Computed values

harmonic transition-state theory on r²SCAN+rVV10//rev-vdW-DF2 gives the reaction Ru(C6H6)(chd)* → Ru(cyclo[CH2CHCHCHCHCH])(C6H6)* + H* on Ru(10-15) precovered with 5.9 NH per nm² (1.69 nm² cell, chd: 1,3-cyclohexadiene) (remark: the same calculation in rev-vdW-DF2 missed its lab check on clean surfaces' barriers; the barrier may be far too high, as the path may not begin at the reactant's lowest pose; the layer rearranges into a higher form than its reference, and a lower one may exist; the search may have missed a lower arrangement of the layer; DFT didn't follow the whole path; may be too fast, as any rise to the separated fragments isn't counted) a log10 of the reaction probability per collision from the gas (300 °C, if the layer doesn't block it) of 0.0.